compound	space group	theory	incompressibility [GPa]
In1 Ir1 Rh1 Ti1	No. 119	PET-MAD-S 1.6 (machine-learned potential)	198